Simulation summary

* (100) S2 Se2 Te1 Zn5 surface (space group #119), 6.1 Å thin film: AM05 electron affinity 3.37 eV
* ScTaO4 (space group I-4m2), (100) surface, 5.9 Å film: GGA-PBE electron affinity 4.21 eV
* wurtzite CdSe (space group P63mc), (10-10) surface, 3.7 Å film: PBE+D3(BJ) electron affinity 3.77 eV; vs measured: CdSe (hexagonal, P63mc): electron affinity = 4.95 eV
* (11-20) Ge1 Se1 Sn2 Te2 surface (space group #156), 4.3 Å thin film: GGA-PBE electron affinity 3.84 eV